Calculations on CdZn₂In₂O₆ (R3m) with HSE06 hybrid DFT yield a mean atomic volume of 13 Å³/atom.

With HSE12s, we obtain for ZrIr₂Pt (P4/mmm) a bulk elastic modulus of 292 GPa.

With HSE06 hybrid DFT, we obtain for HfTiMnNi (P4mm) (keeping the HfTiMnRh lattice) a D(E) averaged from about 0.2 eV below to about 0.2 eV above EF of 0.527 states/eV per atom and a Fermi velocity averaged over the Fermi surface of 4.023 10⁵ m/s.

Calculations on CuBrCl (P2/m) with OFR2 yield a D(E) averaged from about 0.4 eV below to about 0.4 eV above EF of 0.467 states/eV per atom, a spin polarisation near the Fermi level of -28.38 % and a maximum site-projected spin moment of 0.500 μB.